Simulation summary

compound, symmetry, case, functional, result
Cu6BiSn, P-6m2, -, GAM, density of states within about 0.2 eV of the Fermi level 0.254 states/eV per atom
Cu1 Ga2 Mn1 Rh4, P4/mmm, -, rMS-RPBEl, density of states within about 0.2 eV of the Fermi level 0.757 states/eV per atom; spin polarisation near the Fermi level 46.15 %; largest spin moment on one atom 3.607 μB
Se6 Sn2 W1, P-6m2, in the WMo2Se6 lattice, DFT-r2SCAN, density of states within about 0.2 eV of the Fermi level 0.193 states/eV per atom
S5 Sn1 Te1 V2, P3m1, under biaxial strain of +1.5% in the (0001) plane, DFT (LDA), density of states within about 0.2 eV of the Fermi level 0.789 states/eV per atom; spin polarisation near the Fermi level -15.52 %; largest spin moment on one atom 0.291 μB